Within PBEsol+SOC, Y2V2O7 [C2/m] is found to have a largest spin moment on one atom of 0.945 μB and a largest orbital moment on one atom, in size of 0.025 μB. Ba2CoSi2O7 [C2/c] was studied in r2SCAN+rVV10, where its largest spin moment on one atom equals 2.542 μB. Within r2SCAN+rVV10, the Ta2CuO6(100) surface [P-1] (14.6 Å film) (remark: not the ground state) is found to have a largest spin moment on one atom of 0.703 μB. TlGeVCl6 [P312] was studied in WC, where its largest spin moment on one atom equals 1.981 μB. the InMoO4(001) surface [P2_1/c] (3.6 Å film) was studied in HSEsol (remark: doubtful: differences from other cells or methods may come from unequal k-meshes, smearings or other settings), where its largest spin moment on one atom equals 0.507 μB. Within DFT-HSE06, NdAsO4 [I41/a] is found to have a largest spin moment on one atom of 2.910 μB. Within r2SCAN+D4, Cu2MgP2O8 [P1] is found to have a largest spin moment on one atom of 0.724 μB. A two-dimensional structure of IrMnCl6 [C2] (1 layer) was studied in HLE17, where its largest spin moment on one atom equals 4.310 μB.